When subsurface C interstitial at the Al-terminated RuAl(100) surface (1.4 C/nm², most stable site at a depth of 2.15–4.3 Å) is calculated with rev-vdW-DF2, the height h of C above the top atoms of the bare surface is -4.24 Å, the r(C–nearest Al) is 1.92 Å, the r(C–nearest Ru) is 2.04 Å and the Bader charge of the carbon atom is -1.51 e. When interstitial C in the Rh(100) subsurface (1.7 C atoms/nm², lowest-energy site within 2.15 Å below the surface) is calculated with rev-vdW-DF2, the height h of C above the top atoms of the bare surface is -1.66 Å, the r(C–nearest Rh) is 1.92 Å and the Bader charge of the carbon atom is -0.47 e.